Simulation summary

Compound & Symmetry & Method & ΔEf [eV/atom] \\
\hline
LuVMo2 & P2/m & GGA-PBE & 0.28 \\